Simulation summary

formula  case  method  remark  result
amorphous In-Ga-O with In:Ga = 3:1  O atom (bonded to 2 In and 1 Ga; 2.97 Å from the defect) at interstitial H (charge -1; as H on metal; nearest metals In at 1.7 Å, In at 2.1 Å, In at 2.9 Å, Ga at 3.0 Å and In at 3.6 Å)  r2SCAN  such values missed their lab check; a learned potential made the glass; usually not the lowest form at this charge; includes a lasting rearrangement of the glass  quadrupole coupling C_Q of ¹⁷O 5.23 MHz; field-gradient asymmetry η 0.72
amorphous In-Ga-Zn-O (In:Ga:Zn = 2:3:1)  O atom (bonded to 2 In and 2 Ga at 1.92 to 2.26 Å), defect-free, quenched sample 7  r2SCAN  such values missed their lab check; a learned potential made the glass  quadrupole coupling C_Q of ¹⁷O -1.16 MHz; field-gradient asymmetry η 0.54
amorphous In-Ga-Zn-O (In:Ga:Zn = 2:1:2)  O atom (bonded to 1 In, 1 Ga and 2 Zn; 3.42 Å from the defect) at interstitial H (charge -1; as a hydroxyl; nearest metals Zn at 2.6 Å, Zn at 2.7 Å, In at 2.7 Å, Ga at 3.0 Å and Zn at 3.2 Å)  LAK on r2SCAN geometries  such values missed their lab check; a learned potential made the glass; it may ionize in a larger cell; metals trap two of the electrons, and in HSE06 such forms are almost never as stable as charge +1; includes a lasting rearrangement of the glass  quadrupole coupling C_Q of ¹⁷O -3.51 MHz
amorphous In-Ga-O with In:Ga = 1:5  O atom (bonded to 2 In and 2 Ga at 1.91 to 2.43 Å), defect-free, quenched sample 8  r2SCAN  such values missed their lab check; a learned potential made the glass  quadrupole coupling C_Q of ¹⁷O -3.05 MHz; field-gradient asymmetry η 0.74
amorphous In-Ga-Zn-O (In:Ga:Zn = 1:4:1)  O atom (bonded to 2 In, 1 Ga and 1 Zn; to 2 In and 1 Ga without the defect; 3.30 Å from the defect) at an O vacancy holding two H (charge +2; as one H on metal and a hydroxyl; the missing O was bonded to 2 Ga and 1 Zn; nearest metals Ga at 1.9 Å, Ga at 2.2 Å, Zn at 2.6 Å, Ga at 3.0 Å and Ga at 3.6 Å)  HSE06 on r2SCAN geometries  such values missed their lab check; a learned potential made the glass  quadrupole coupling C_Q of ¹⁷O 1.94 MHz
amorphous Ga-Zn-O with Ga:Zn = 1:5  O atom (bonded to 1 Ga and 2 Zn; to 1 Ga and 3 Zn without the defect; 3.72 Å from the defect) at an O vacancy holding two H (charge 0; as two H on metals; the missing O was bonded to 4 Zn; nearest metals Zn at 1.6 Å, Zn at 2.1 Å, Zn at 2.1 Å, Zn at 2.7 Å and Zn at 3.5 Å)  LAK on r2SCAN geometries  such values missed their lab check; a learned potential made the glass; includes a lasting rearrangement of the glass  quadrupole coupling C_Q of ¹⁷O 2.83 MHz
amorphous InGaZnO4 of low density (5.24 g/cm³)  O atom (bonded to 1 In, 1 Ga and 2 Zn; 2.69 Å from the defect) at an O vacancy with one H 3.9 Å away (charge -1; as H on metal; the missing O was bonded to 2 In and 1 Ga; the metals nearest to the vacant site are In at 1.6 Å, In at 2.0 Å, In at 2.9 Å, In at 3.5 Å and Ga at 3.5 Å)  HSE06 on r2SCAN geometries  such values missed their lab check; a learned potential made the glass; metals trap two of the electrons, and in HSE06 such forms are almost never as stable as charge +1  quadrupole coupling C_Q of ¹⁷O -1.52 MHz
amorphous Ga2O3 (a-Ga2O3)  O atom (bonded to 3 Ga at 1.83 to 1.89 Å), defect-free, quenched sample 7  r2SCAN  such values missed their lab check; a learned potential made the glass  quadrupole coupling C_Q of ¹⁷O 4.89 MHz; field-gradient asymmetry η 0.46
amorphous In-Ga-Zn-O (In:Ga:Zn = 2:1:3)  O atom (bonded to 2 In, 1 Ga and 1 Zn at 1.84 to 2.30 Å), defect-free, quenched sample 5  HSE06 on r2SCAN geometries  such values missed their lab check; a learned potential made the glass; the sign means little, as η is near 1  quadrupole coupling C_Q of ¹⁷O -2.56 MHz
amorphous In-Ga-Zn-O (In:Ga:Zn = 3:1:1)  O atom (bonded to 1 In and 2 Ga; 2.97 Å from the defect) at interstitial H (charge -1; as H on metal; nearest metals In at 1.9 Å, In at 1.9 Å, Ga at 3.2 Å, Ga at 3.3 Å and Ga at 3.3 Å)  HSE06 on r2SCAN geometries  such values missed their lab check; a learned potential made the glass; usually not the lowest form at this charge  quadrupole coupling C_Q of ¹⁷O 4.54 MHz
amorphous Ga-Zn-O with Ga:Zn = 2:1  O atom (bonded to 1 Ga and 3 Zn; 2.84 Å from the defect) at an O vacancy holding one H (charge +1; as H on metal; the missing O was bonded to 2 Ga and 2 Zn; nearest metals Zn at 1.9 Å, Ga at 1.9 Å, Zn at 2.4 Å, Ga at 2.4 Å and Zn at 3.4 Å)  r2SCAN  such values missed their lab check; a learned potential made the glass  quadrupole coupling C_Q of ¹⁷O 1.70 MHz; field-gradient asymmetry η 0.38
amorphous In-Ga-Zn-O (In:Ga:Zn = 1:3:2)  O atom (bonded to 1 In and 2 Ga; 2.81 Å from the defect) at interstitial H (charge +1; as a hydroxyl; nearest metals Ga at 2.4 Å, In at 2.5 Å, In at 2.5 Å, Zn at 2.7 Å and Ga at 2.9 Å)  r2SCAN  such values missed their lab check; a learned potential made the glass  quadrupole coupling C_Q of ¹⁷O 3.34 MHz; field-gradient asymmetry η 0.63
amorphous In-Ga-Zn-O (In:Ga:Zn = 1:2:1)  O atom (bonded to 1 In, 1 Ga and 1 Zn at 1.88 to 2.14 Å), defect-free, quenched sample 6  r2SCAN  such values missed their lab check; a learned potential made the glass  quadrupole coupling C_Q of ¹⁷O 2.03 MHz; field-gradient asymmetry η 0.87
amorphous In-Ga-Zn-O (In:Ga:Zn = 1:1:2)  O atom (bonded to 1 In and 2 Zn; to 2 In and 2 Zn without the defect; 3.50 Å from the defect) at an O vacancy (charge +2; the missing O was bonded to 1 Ga and 3 Zn; nearest metals Zn at 2.1 Å, Zn at 2.3 Å, Ga at 2.9 Å, Zn at 2.9 Å and Zn at 3.4 Å)  r2SCAN  such values missed their lab check; a learned potential made the glass  quadrupole coupling C_Q of ¹⁷O 2.87 MHz; field-gradient asymmetry η 0.33
amorphous In-Zn oxide (In:Zn = 5:1)  O atom (bonded to 2 In and 1 Zn at 1.90 to 2.10 Å), defect-free, quenched sample 7  HSE06 on r2SCAN geometries  such values missed their lab check; a learned potential made the glass  quadrupole coupling C_Q of ¹⁷O 6.09 MHz
amorphous In-Ga-Zn-O (In:Ga:Zn = 3:2:1)  O atom (bonded to 3 In and 1 Zn; 2.72 Å from the defect) at an O vacancy with one H 3.5 Å away (charge -1; as H on metal; the missing O was bonded to 1 Ga and 3 Zn; the metals nearest to the vacant site are Zn at 1.5 Å, Ga at 1.7 Å, Zn at 2.0 Å, In at 3.3 Å and Ga at 3.5 Å)  r2SCAN  such values missed their lab check; a learned potential made the glass; metals trap two of the electrons, and in HSE06 such forms are almost never as stable as charge +1  quadrupole coupling C_Q of ¹⁷O -2.82 MHz; field-gradient asymmetry η 0.69
amorphous In-Zn-O with In:Zn = 2:1  O atom (bonded to 3 In and 1 Zn at 2.04 to 2.23 Å), defect-free, quenched sample 7  r2SCAN  such values missed their lab check; a learned potential made the glass  quadrupole coupling C_Q of ¹⁷O 2.29 MHz; field-gradient asymmetry η 0.54
amorphous In-Zn oxide (In:Zn = 1:5)  O atom (bonded to 4 Zn; 3.06 Å from the defect) (the higher in coupling of 2 such) at an O vacancy holding one H (charge -1; as H on metal; the missing O was bonded to 2 In and 2 Zn; nearest metals Zn at 1.8 Å, Zn at 2.0 Å, In at 2.3 Å, In at 2.7 Å and Zn at 3.4 Å)  r2SCAN  such values missed their lab check; a learned potential made the glass; it may ionize in a larger cell; metals trap two of the electrons, and in HSE06 such forms are almost never as stable as charge +1  quadrupole coupling C_Q of ¹⁷O -0.66 MHz; field-gradient asymmetry η 0.27
amorphous In-Zn oxide (In:Zn = 1:3)  O atom (bonded to 2 In and 2 Zn; 3.16 Å from the defect) at an O vacancy holding one H (charge +1; as H on metal; the missing O was bonded to 1 In and 3 Zn; nearest metals Zn at 1.7 Å, Zn at 2.2 Å, In at 2.2 Å, Zn at 2.5 Å and Zn at 3.2 Å)  HSE06 on r2SCAN geometries  such values missed their lab check; a learned potential made the glass  quadrupole coupling C_Q of ¹⁷O -1.58 MHz
amorphous In-Ga oxide (In:Ga = 2:1)  O atom (bonded to 3 In and 1 Ga; 2.61 Å from the defect) at interstitial H (charge -1; as a hydroxyl; nearest metals Ga at 2.5 Å, In at 2.5 Å, In at 2.9 Å, In at 2.9 Å and Ga at 2.9 Å)  HSE06 on r2SCAN geometries  such values missed their lab check; a learned potential made the glass; metals trap two of the electrons, and in HSE06 such forms are almost never as stable as charge +1; includes a lasting rearrangement of the glass  quadrupole coupling C_Q of ¹⁷O -2.21 MHz
amorphous Ga-Zn oxide (Ga:Zn = 5:1)  O atom (bonded to 3 Ga and 1 Zn; 3.33 Å from the defect) at interstitial H (charge +1; as a hydroxyl; nearest metals Ga at 2.3 Å, Zn at 2.4 Å, Zn at 2.8 Å, Ga at 3.0 Å and Ga at 3.3 Å)  HSE06 on r2SCAN geometries  such values missed their lab check; a learned potential made the glass  quadrupole coupling C_Q of ¹⁷O -1.94 MHz
amorphous In-Zn-O with In:Zn = 1:2  O atom (bonded to 1 In and 3 Zn; 3.13 Å from the defect) at an O vacancy with one H 4.2 Å away (charge -1; as H on metal; the missing O was bonded to 2 In and 2 Zn; the metals nearest to the vacant site are In at 1.6 Å, Zn at 2.0 Å, Zn at 2.5 Å, In at 3.1 Å and Zn at 3.3 Å)  LAK on r2SCAN geometries  such values missed their lab check; a learned potential made the glass; it may ionize in a larger cell; metals trap two of the electrons, and in HSE06 such forms are almost never as stable as charge +1  quadrupole coupling C_Q of ¹⁷O -2.39 MHz
amorphous In2O3  O atom (bonded to 4 In; 3.63 Å from the defect) at an O vacancy (charge 0; the missing O was bonded to 4 In; nearest metals In at 1.9 Å, In at 2.0 Å, In at 2.4 Å, In at 2.5 Å and In at 3.6 Å)  LAK on r2SCAN geometries  such values missed their lab check; a learned potential made the glass; it may ionize in a larger cell  quadrupole coupling C_Q of ¹⁷O 1.34 MHz
amorphous Ga-Zn oxide (Ga:Zn = 1:2)  O atom (bonded to 1 Ga and 3 Zn at 1.86 to 2.19 Å), defect-free, quenched sample 7  r2SCAN  such values missed their lab check; a learned potential made the glass; the sign means little, as η is near 1  quadrupole coupling C_Q of ¹⁷O 3.16 MHz; field-gradient asymmetry η 0.90
amorphous In-Ga-Zn-O (In:Ga:Zn = 5:1:3)  O atom (neighbours Zn at 1.98 Å (which has 4 O), In at 2.19 Å (5 O), In at 2.30 Å (4 O), In at 2.34 Å (6 O); 3.65 Å from the defect) at an O vacancy (charge 0; the missing O was bonded to 2 In and 2 Zn; nearest metals Zn at 1.5 Å, In at 1.9 Å, In at 2.0 Å, Zn at 2.9 Å and Zn at 3.5 Å)  r2SCAN  such values missed their lab check; a learned potential made the glass; the structure isn't a minimum in HSE06; the sign means little, as η is near 1  quadrupole coupling C_Q of ¹⁷O 3.00 MHz; field-gradient asymmetry η 0.91
amorphous In-Ga-O with In:Ga = 1:2  O atom (bonded to 2 In and 2 Ga at 1.92 to 2.34 Å), defect-free, quenched sample 5  r2SCAN  such values missed their lab check; a learned potential made the glass  quadrupole coupling C_Q of ¹⁷O 4.60 MHz; field-gradient asymmetry η 0.09
amorphous In-Ga oxide (In:Ga = 1:1)  O atom (neighbours Ga at 1.84 Å (which has 4 O), In at 2.08 Å (5 O), In at 2.14 Å (5 O); 3.66 Å from the defect) at an O vacancy (charge +2; the missing O was bonded to 1 In and 2 Ga; nearest metals Ga at 1.7 Å, Ga at 1.8 Å, In at 2.1 Å, Ga at 2.9 Å and Ga at 3.2 Å)  HSE06 on r2SCAN geometries  such values missed their lab check; a learned potential made the glass; includes a lasting rearrangement of the glass  quadrupole coupling C_Q of ¹⁷O 6.07 MHz; field-gradient asymmetry η 0.34
amorphous In-Ga-Zn-O (In:Ga:Zn = 4:1:1)  O atom (bonded to 2 In and 1 Ga at 1.79 to 2.14 Å), defect-free, quenched sample 6  HSE06 on r2SCAN geometries  such values missed their lab check; a learned potential made the glass  quadrupole coupling C_Q of ¹⁷O 5.51 MHz
amorphous In-Zn-O with In:Zn = 1:1  O atom (bonded to 2 In and 2 Zn; 3.00 Å from the defect) at an O vacancy with one H 3.6 Å away (charge -1; as H on metal; the missing O was bonded to 1 In and 3 Zn; the metals nearest to the vacant site are In at 2.0 Å, Zn at 2.1 Å, In at 2.4 Å, In at 2.6 Å and Zn at 3.1 Å)  LAK on r2SCAN geometries  such values missed their lab check; a learned potential made the glass; it may ionize in a larger cell; metals trap two of the electrons, and in HSE06 such forms are almost never as stable as charge +1  quadrupole coupling C_Q of ¹⁷O 1.37 MHz
amorphous Ga-Zn-O with Ga:Zn = 1:1  O atom (bonded to 2 Ga and 2 Zn; 3.88 Å from the defect) at an O vacancy with one H 2.4 Å away (charge -1; as H on metal; the missing O was bonded to 1 Ga and 2 Zn; the metals nearest to the vacant site are Ga at 1.4 Å, Zn at 1.6 Å, Zn at 1.7 Å, Ga at 3.3 Å and Ga at 3.4 Å)  HSE06 on r2SCAN geometries  such values missed their lab check; a learned potential made the glass; metals trap two of the electrons; the sign means little, as η is near 1  quadrupole coupling C_Q of ¹⁷O -2.67 MHz
amorphous In-Ga-Zn-O (In:Ga:Zn = 1:1:4)  O atom (bonded to 2 In, 1 Ga and 1 Zn; 3.98 Å from the defect) at interstitial H (charge -1; as H on metal; nearest metals Zn at 1.9 Å, In at 1.9 Å, Zn at 2.2 Å, Zn at 2.5 Å and Zn at 3.2 Å)  HSE06 on r2SCAN geometries  such values missed their lab check; a learned potential made the glass; usually not the lowest form at this charge; includes a lasting rearrangement of the glass  quadrupole coupling C_Q of ¹⁷O -2.47 MHz
amorphous In-Ga-Zn-O (In:Ga:Zn = 5:1:6)  O atom (bonded to 2 In and 2 Zn; 3.92 Å from the defect) at interstitial H (charge -1; as H on metal; nearest metals Zn at 1.7 Å, In at 1.9 Å, Zn at 2.2 Å, Zn at 3.3 Å and In at 3.5 Å)  r2SCAN  such values missed their lab check; a learned potential made the glass; usually not the lowest form at this charge  quadrupole coupling C_Q of ¹⁷O -3.16 MHz; field-gradient asymmetry η 0.44